Simulation summary

Crystal & Symmetry & System & Theory & Remark & Formation enthalpy [eV per atom] \\
\hline
MgSnPAs & I212121 & - & r2SCAN & - & -0.41 \\
Cu$_{4}$ZnSn & P$\bar{1}$, No. 2 & - & SOGGA11 & doubtful: it includes the strain energy of another functional's geometry & 0.02 \\
MgHg$_{2}$S$_{3}$ & Cm, No. 8 & Cm site ordering & SCAN+rVV10 & - & -0.68 \\
Ni$_{2}$AgAl$_{4}$ & R$\bar{3}$m, No. 166 & - & r2SCAN+rVV10 & - & -0.23 \\
Ta3C2 & Cmcm & - & AM05 & doubtful: it includes the strain energy of another functional's geometry & -0.50 \\
Ni$_{6}$Al$_{5}$Ga & Cmmm, No. 65 & - & r2SCAN & - & -0.63 \\
VMoS$_{2}$Se$_{2}$ & R3m, No. 160 & - & rev-vdW-DF2 & - & -0.87 \\
Pt$_{3}$S$_{5}$Se & R3, No. 146 & - & optB88-vdW & doubtful: it includes the strain energy of another functional's geometry & -0.53 \\
Ti$_{2}$Se$_{3}$Te & R3m, No. 160 & - & optB88-vdW & doubtful: it includes the strain energy of another functional's geometry & -0.94 \\
Ce$_{2}$Au$_{2}$O$_{2}$TeS & Imma, No. 74 & - & MACE-MPA-0 (machine-learned potential) & - & -1.85 \\
CsTaBr6 & R-3 & - & WC & - & -1.54 \\
GeH$_{3}$BCl$_{5}$NSi & P2$_{1}$/m, No. 11 & - & r2SCAN+rVV10 & - & -0.85 \\